Computed values

GGA-PBEsol gives a 2D form of ordered VS1.5Se0.5 (+4% biaxial strain in its plane) a density of electronic states g(E) within roughly 0.2 eV on either side of the Fermi level of 0.528 states/eV per atom, a spin polarization near the Fermi level of -54.94 %, a largest local spin magnetic moment μ_spin of 0.814 μ_B, a strain energy Es of 33.73 meV atom⁻¹ and an average in-plane stress (tensile positive) of 4.524 N/m.
GGA-PBE gives AgIn2 (R3m) a density of electronic states g(E) within roughly 0.2 eV on either side of the Fermi level of 0.426 states/eV per atom.